## one germanium atom adsorbed on a 1T-phase PtS$_2$ monolayer
rev-vdW-DF2 results
remark: the same calculation in r2SCAN+rVV10 missed its lab check on barriers
adatom migration barrier for hopping in the most favorable direction: 0.115 eV

## adsorbed Pt monomer on Ni(111) stretched biaxially by 1.5%
RPBE results
remark: not checked against measurements; the adatom is metastable, as it's lower once it enters or rearranges the surface
adatom migration barrier for hopping in the most favorable direction: 0.083 eV

## single Ni atom adsorbed on Cu(100) at a biaxial strain of −3%
r2SCAN+rVV10 results
remark: not checked against measurements
adatom migration barrier for hopping in the most favorable direction: 0.579 eV
exchange-mechanism migration barrier of the adatom at the surface: 1.035 eV

## single Ir adatom on 1L-MoS$_2$
PBEsol results
remark: the same calculation in r2SCAN+rVV10 missed its lab check on barriers
adatom migration barrier for hopping in the most favorable direction: 1.165 eV

## a single Re adatom on Si(111), with one F on each top Si atom
rev-vdW-DF2 results
remark: the same calculation in r2SCAN+rVV10 missed its lab check on barriers; the adatom is metastable, as it's lower once it enters or rearranges the surface; it may sink or react before it hops; an idealized termination
adatom migration barrier for hopping in the most favorable direction: 2.100 eV

## a single Mo adatom on bare β-Si3N4(0001)
r2SCAN+rVV10 results
remark: this method missed its lab check on barriers; the search for paths was incomplete; a lower route may have been missed; the surface is metastable, as it has a lower form
adatom migration barrier for hopping in the most favorable direction: 2.583 eV

## a single Al adatom on Al(111) with Ga in a quarter of its top layer
PBEsol results
remark: not checked against measurements; the added element's arrangement is assumed
adatom migration barrier for hopping in the most favorable direction: 0.055 eV
exchange-mechanism migration barrier of the adatom at the surface: 0.403 eV

## Os_1 on Ta(110)
PBEsol results
remark: the same calculation in r2SCAN+rVV10 missed its lab check on barriers
adatom migration barrier for hopping in the most favorable direction: 0.849 eV

## single Cl adatom on 1L-WS$_2$
r2SCAN+rVV10 results
remark: this method missed its lab check on barriers
adatom migration barrier for hopping in the most favorable direction: 0.226 eV

## a single Zr adatom on bare GaN(10-10)
r2SCAN+rVV10 results
remark: this method missed its lab check on barriers; the adatom is metastable, as it's lower once it enters or rearranges the surface; assumes that the spin changes freely along the path
adatom migration barrier for hopping in the most favorable direction: 1.291 eV
activation energy for surface diffusion by hopping, second-lowest-barrier direction: 3.511 eV

## Cu_1 on Au(100)
r2SCAN+rVV10 results
remark: this method missed its lab check on barriers
adatom migration barrier for hopping in the most favorable direction: 0.896 eV
exchange-mechanism migration barrier of the adatom at the surface: 0.318 eV

## a single Cu adatom on V(110)
PBEsol results
remark: the same calculation in r2SCAN+rVV10 missed its lab check on barriers
adatom migration barrier for hopping in the most favorable direction: 0.212 eV

## N_1 on Ir(100)
RPBE results
remark: the same calculation in r2SCAN+rVV10 missed its lab check on barriers
adatom migration barrier for hopping in the most favorable direction: 0.173 eV

## Ge_1 on Co(0001)
RPBE results
remark: the same calculation in r2SCAN+rVV10 missed its lab check on barriers
adatom migration barrier for hopping in the most favorable direction: 0.025 eV

## Pb_1 on Pd(111)
PBEsol results
remark: the same calculation in r2SCAN+rVV10 missed its lab check on barriers
adatom migration barrier for hopping in the most favorable direction: 0.111 eV

## Fe monomer on bare RuAl(110)
rev-vdW-DF2 results
remark: the same calculation in r2SCAN+rVV10 missed its lab check on barriers
adatom migration barrier for hopping in the most favorable direction: 0.843 eV

## one nickel atom adsorbed on a 1T-phase ZrS$_2$ monolayer
rev-vdW-DF2 results
remark: the same calculation in r2SCAN+rVV10 missed its lab check on barriers
adatom migration barrier for hopping in the most favorable direction: 1.016 eV

## a single S adatom on Ru(10-10)
RPBE results
remark: the same calculation in r2SCAN+rVV10 missed its lab check on barriers; the slab's magnetism may be an artefact
adatom migration barrier for hopping in the most favorable direction: 0.515 eV
activation energy for surface diffusion by hopping, second-lowest-barrier direction: 0.567 eV

## single Ni adatom on graphene under 3% of biaxial tension
rev-vdW-DF2 results
remark: the same calculation in r2SCAN+rVV10 missed its lab check on barriers
adatom migration barrier for hopping in the most favorable direction: 0.266 eV

## one manganese atom adsorbed on a 1T-phase SnS$_2$ monolayer
rev-vdW-DF2 results
remark: the same calculation in r2SCAN+rVV10 missed its lab check on barriers; a closer site of lower spin may have been missed
adatom migration barrier for hopping in the most favorable direction: 1.068 eV

## Ru monomer on bare GaAs(110)
rev-vdW-DF2 results
remark: the same calculation in r2SCAN+rVV10 missed its lab check on barriers; the adatom is only metastable, as it can enter the surface; a lower site may have been missed; the adatom is metastable, as it's lower once it enters or rearranges the surface; it may sink or react before it hops; it lies within the top layers, so is no ordinary adatom; assumes that the spin changes freely along the path; functionals disagree on its spin
adatom migration barrier for hopping in the most favorable direction: 0.966 eV

## single Ti adatom on 1L h-BN
HSE06//r2SCAN+rVV10 results
remark: the same calculation in r2SCAN+rVV10 missed its lab check on barriers
adatom migration barrier for hopping in the most favorable direction: 0.162 eV